{"compound": "GB diffusion of Al in the Σ5 (210)[001] symmetric tilt GB of fcc Ir", "method": "DFT (PBEsol)", "remark": "the same calculation in r2SCAN missed its lab check", "relative energy of substitutional Al, referenced to the most stable Al state there [eV]": 0.00, "relative energy of the substitutional Al–vacancy pair on Ir sites, referenced to the most stable Al state there [eV]": 1.42, "excess energy of interstitial or interstitialcy Al over the most favorable Al state there [eV]": 1.03}
{"compound": "normal-density amorphous SiO2 generated by bond switching", "system": "reaction Si-O + H2 → Si-H + H-O of one molecule with one Si-O bond, at a typical Si–O–Si linkage of 146°, breaking bond 1.61 Å, target Si bonded to 4 O, leaving O to 2 Si", "method": "r2SCAN on r2SCAN+rVV10 geometries", "remark": "not checked against measurements; the glass is a bond-switching model", "E(pre-reaction complex) − E(empty glass) − E(free molecule) [eV]": 0.17}
{"compound": "AlN", "system": "Sc–Si defect pair (Sc_Al–Si_Al), charge 0, spin 1/2, about C1 symmetry, nucleus: N with 4 Al at 1.86 to 1.90 Å, 3.58 Å from the atom with the most spin", "method": "DD-PBE0 on HSE06 geometries", "¹⁴N isotropic hyperfine coupling constant [MHz]": 36.0, "¹⁴N anisotropic hyperfine constant b (A∥ = a + 2b) [MHz]": 2.08, "quadrupolar coupling constant CQ for nitrogen-14 [MHz]": -0.15, "integrated spin magnetization in the atom's Voronoi volume [electrons]": 0.061}
{"compound": "HfF4(100) surface", "system": "reaction Hf(en)* + 4 F* → Hf vacancy + HfF4(en)(g) (en = ethylenediamine) at a top Hf atom (originally bonded to 6 F), in-plane supercell area: 1.52 nm2", "method": "HSE06-D3(BJ)//r2SCAN+rVV10", "remark": "not checked against measurements", "desorption energy (E_des) of the etch product [eV]": 4.15}
{"compound": "bare (010) facet of the β polymorph of Ga2O3", "system": "ordered monolayer of the thiol C4H10S (R-SH → RS* + H*, R = butyl, H* on a surface anion), packing density 1.46 molecules/nm², 1 per supercell", "method": "r2SCAN+rVV10 on rev-vdW-DF2 geometries", "remark": "not checked against measurements; the uncoated surface has a lower, rebuilt form", "SAM formation energy per molecule vs the unfunctionalized surface and gas-phase precursor (negative if exothermic) [eV]": -3.30}
{"compound": "homogeneous gas-phase protolytic reaction between WO(CH3O)2F2 and CH3OH producing WO(CH3O)3F and HF", "method": "transition-state theory with Eckart tunneling on ωB97M-V//ωB97X-D3(BJ)", "remark": "this method missed its lab check on rates; overstated, as the saddle lies below the reactants", "log₁₀ of the second-order rate constant (cm³ molecule⁻¹ s⁻¹) in the infinite-pressure limit at 100 °C": -14.3, "log₁₀ of the second-order rate constant (cm³ molecule⁻¹ s⁻¹) in the infinite-pressure limit at 200 °C": -14.4, "log₁₀ of the second-order rate constant (cm³ molecule⁻¹ s⁻¹) in the infinite-pressure limit at 300 °C": -14.5, "log₁₀ of the second-order rate constant (cm³ molecule⁻¹ s⁻¹) in the infinite-pressure limit at 400 °C": -14.5}
{"compound": "Re", "space_group": "P63/mmc", "system": "Mn at a substitutional site", "method": "DFT (r2SCAN)", "QTAIM atomic charge q(Mn) [e]": 0.53, "Mn site moment, m(Mn) [Bohr magnetons]": 2.89, "relaxation volume ΔV_rel [Å^3]": -1.6, "minimum Mn-Re distance [Å]": 2.73}
{"compound": "aqueous oxidation of the Si-Si bond of SiH(OH)-SiH2 in the ring SiH(OH)(SiH2)5 (a cluster model of amorphous silicon) by peracetic acid", "system": "stepwise oxidation mechanism, 3 additional explicit waters, etchant concentration 1 mol/L", "method": "r2SCAN-D4/SMD//B3LYP-D4", "remark": "this method missed its lab check", "overall free-energy barrier ΔG‡ (25 °C, largest climb from the reactants or any earlier minimum) [kJ/mol]": 55.2, "log10 of the per-bond transition state theory rate in s⁻¹ at 25 °C in 1 M etchant": 3.1}